Simulation summary

formula	symmetry	case	method	remark	result
the reaction CH3CH2OH* → CH3CH2O* + H* on Mo(110) precovered with 2.7 CH2CHCH2 per nm²	-	1.12 nm² cell	optB88-vdW//rev-vdW-DF2	not checked against measurements	reaction energy with each species adsorbed separately -1.60 eV
beta-Si$_3$N$_4$ (0001) surface, 6.0 NH$_2$/nm² + 6.0 NH/nm²	-	reaction N-SiH2Cl* + H → N-SiH2* + HCl (ligand's removal by a hydrogen atom; following N-H* + SiH2Cl2 → N-SiH2Cl* + HCl; the grafted Si is bonded to one NH of the surface), 1.50 nm² cell	r²SCAN+rVV10	-	ZPE shift of the forward reaction barrier, from the adsorbed state 0.00 eV; difference in zero-point energy between the transition state and the separated reactants 0.05 eV; ZPE(adsorbed state before reaction) − ZPE(separated reactants) 0.05 eV; zero-point energy correction to the reaction energy from the separated reactants to the separated products 0.08 eV
alpha-aluminum(III) oxide	R$\bar{3}$c, #167	yttrium–carbon defect pair (Y$_{\mathrm{Al}}$–C$_{\mathrm{Al}}$), charge -1	DFT (r2SCAN)	such values missed their lab check	initial-state O 1s core-level shift ΔE$_B$ with respect to the perfect crystal for the atom at 2.9 Å from the defect centre -1.75 eV; initial-state O 1s core-level shift ΔE$_B$ with respect to the perfect crystal for the atom at 3.1 Å from the defect centre -0.47 eV; initial-state O 1s core-level shift ΔE$_B$ with respect to the perfect crystal for the atom at 3.3 Å from the defect centre -0.66 eV; initial-state O 1s core-level shift (CLS) in binding energy vs. pristine bulk, mean over 2 atoms 3.4 Å from the defect centre -0.46 eV; initial-state O 1s core-level shift ΔE$_B$ with respect to the perfect crystal for the atom at 3.8 Å from the defect centre -0.50 eV; initial-state O 1s core-level shift ΔE$_B$ with respect to the perfect crystal for the atom at 3.9 Å from the defect centre -0.63 eV
gas-phase dissociative ionization e⁻ + W(CO)4(py) → W(CO)3(py)⁺ + CO + 2 e⁻	-	py: pyridine	r²SCAN-D4//ωB97X-D3(BJ)	not checked against measurements	reaction threshold energy from thermochemistry at 0 K 8.98 eV
HfSiO$_4$/Si(001)	-	O atom (bonded to 1 Si at 1.67 Å and 2 Hf at 2.11 to 2.30 Å; 5.2 Å from the defect's centre; 3.2 Å into the amorphous HfSiO4 from the interface) at an O vacancy (charge +2; 2.8 Å into the amorphous HfSiO4 from the interface) in a stack	HSE06 ΔSCF	atoms' shifts narrowly missed their lab check; one small model of the interface	O 1s core-level shift (CLS) referenced to the same atom in the defect-free cell 1.72 eV
the reaction AlCpI* → Al(Cp)* + I* on Al-terminated NiAl(100)	-	-	RPBE//rev-vdW-DF2	an adsorbate's ring lies on the surface, and has nearly left its metal	intrinsic activation energy of the surface step, from the adsorbed reactant 0.14 eV
amorphous oxide of In and Zn in the atomic ratio 2:1	-	O atom (bonded to 2 In and 2 Zn at 1.97 to 2.23 Å), defect-free, quenched sample 3	HSE06 on r²SCAN geometries	such values missed their lab check; a learned potential made the glass	NQCC C_Q for ¹⁷O -0.82 MHz
initially bare 4H-SiC(11-20), after adsorbing 22.4 H per nm²	-	removal of one surface atom as CH4(g), 1.07 nm² cell	RPBE//r²SCAN+rVV10	not checked against measurements; a rebuilt layer, which a real surface needn't reach; an upper bound	removal energy at the easiest site found, with any ligands taken from the surface 2.21 eV